rock-salt Zn₀.₆₇Mg₀.₃₃O with 4.17% Y substitution and 2.08% compensating cation vacancies (both per cation site), cell and ions relaxed to zero stress, single Zn₂₉Mg₁₆Y₂O₄₈ SQS cell
functional: r2SCAN+rVV10
volume per cation site: 19.40 Å³

reorganized amorphous HfO₂ surface with fluorine after HF adsorption to a coverage of 5.0 nm⁻², simulation cell with a 1.20 nm² cross-section parallel to the surface
functional: r2SCAN+rVV10
remark: a rebuilt layer, which a real surface needn't reach; one patch of a glass that a learned potential made
mean Bader charge before the modification (surface O bonded to 1 H of the added atoms): -1.35 e
mean Bader charge after the modification (surface O bonded to 1 H of the added atoms): -1.33 e
mean length of the intact back bonds to Hf before the modification (surface O bonded to 1 H of the added atoms): 2.153 Å
mean length of the intact back bonds to Hf after the modification (surface O bonded to 1 H of the added atoms): 2.242 Å

perovskite cell of 8 SrTiO₃ units with co-substitution of 1 Sr by La and 1 Ti by Al, SG P1, 1 SQS cell, unstressed, pc axes a ≤ b ≤ c
functional: LDA
remark: not checked against measurements; the cell is polar, so this may be a frozen ferroelectric's response; omits the quantum motion that keeps real SrTiO3 non-polar; includes local shifts around the defects
ionic polarization from formal charges: 1.5 μC/cm²

Rh₂Si [Pnma, No. 62], native Rh interstitial
functional: PBEsol + defect scattering theory
remark: not checked against measurements; a host atom left its site as it relaxed; may depend on the cell's size; another form has nearly the same energy
residual resistivity in the dilute limit (averaged over directions): 96.8 μΩ cm per at.%

dissociation of adsorbed SiHCl₃ into adsorbed SiHCl₂ and Cl on Mo(321)
functional: harmonic transition-state theory on optB88-vdW//rev-vdW-DF2
remark: the same calculation in rev-vdW-DF2 missed its lab check on barriers; it probably has a faster way to split; the saddle is mainly another motion than the bond's breaking; further bonds break past the saddle
log10 of the forward rate constant in s⁻¹ (200 °C): 10.3
log10 of the forward rate constant in s⁻¹ (300 °C): 10.7
log10 of the forward rate constant in s⁻¹ (400 °C): 10.9
log10 of the backward rate constant in s⁻¹ (300 °C, per site at unit coverages): -18.9
log10 of the reaction probability per collision from the gas (300 °C): 0.0

a layer of atomic F on the Ru(0001) surface, 10.5 F atoms/nm²
functional: BEEF-vdW on rescaled rev-vdW-DF2 geometries
remark: the same calculation in rev-vdW-DF2 missed its lab check on pure metals
mean adsorption energy per F atom (F taken from gaseous HF minus ½ H2, negative if exothermic): -0.21 eV

Gd-doped monoclinic Hf₀.₅Zr₀.₅O₂ (P21/c) with Gd on 6.25% of cation sites and charge-compensating vacancies on 1.56% of O sites, epitaxially strained to the (001) plane of the polar phase at -3% biaxial strain, in its own lowest-energy orientation, single Hf₁₅Zr₁₅Gd₂O₆₃ SQS
functional: r²SCAN
remark: not checked against measurements; 4f levels left out
theoretical band gap (counting any defect levels): 4.20 eV

SiBrCl/HfSi(210) adsorption system (Si-terminated surface, crystal axes chosen so that b < c < a)
functional: RPBE//rev-vdW-DF2
remark: the same calculation in rev-vdW-DF2 missed its lab check
formation energy (against HCl(g), SiH4(g), HBr(g) and H2(g)): -1.88 eV